DFT results

* HfZrVS6 (Cm), sheet, 2 layers: HSE06+D3(BJ) (remark: doubtful) ionization potential 6.65 eV